orthorhombic HfTaSi(110) surface in Fmmm, 4.5 Å film / WC / WF: 3.83 eV
galena (PbS), (110)-oriented surface, 6.4 Å film / DFT-PBEsol / WF: 4.20 eV; vs observed: PbS (Fm-3m): work function 4.8 eV
orthorhombic RbCuBr3(010) surface in Pbcn, 12.2 Å film / DFT-PBEsol (remark: not the ground state) / WF: 4.92 eV
monoclinic CrF2(001) surface in P21/c, 11.8 Å film / DFT-r2SCAN / WF: 4.33 eV
orthorhombic TiTaCoAl3(010) surface in Amm2, 7.3 Å film / DFT-PBEsol / WF: 4.31 eV
orthorhombic PtSi(100) surface, 11.2 Å film / DFT-PBEsol / WF: 5.06 eV; vs observed: PtSi (Pnma): work function 5.4 eV (approximate mid-value of reported values)
SbGaSe2Te in R3m, sheet, 2 layers / PBE+D3(BJ) (remark: doubtful) / WF: 4.18 eV
monoclinic Ti2CN(010) surface in C2/m, 7.5 Å film / DFT-PBE / WF: 3.24 eV
cubic NiO(110) surface in Fm-3m, 8.6 Å film / optB86b-vdW (remark: doubtful) / WF: 5.03 eV; vs observed: NiO (NaCl type, Fm-3m): work function 5.55 eV
orthorhombic Ag2PdO2(010) surface in Immm, 4.6 Å film / DFT-r2SCAN / WF: 5.00 eV
CuIn4 in Ccce, (110) surface, 5.5 Å film / DFT (LDA) / WF: 4.39 eV
PdPt2Co3O6 in C2/m, (010) surface, 4.2 Å film / DFT-PBEsol / WF: 4.66 eV